Q: What does r²SCAN give for MgRuAl4 (space group Pmma)?
A: The elastic tensor component C$_{44}$ is 54.1 GPa, the elastic tensor component C$_{55}$ is 76.6 GPa and the elastic tensor component C$_{66}$ is 79.5 GPa.

Q: What does r²SCAN give for Y$_3$Au$_2$Zn$_2$Si$_4$ (space group Immm, No. 71)?
A: The density of states at the Fermi level with spin-orbit coupling is 0.38 per eV per atom.

Q: What does r²SCAN+rVV10 give for Rb2H2Se (space group C2/c)?
A: The V/N is 25.2 Å³/atom.

Task: estimate the r²SCAN result for Cs2CeGe3O9 (space group P63/m).
Answer: mean Bader atomic volume of cesium 36.4 Å³, mean Bader atomic volume of cerium 15.9 Å³, mean Bader atomic volume of germanium 8.1 Å³ and mean Bader atomic volume of oxygen 17.6 Å³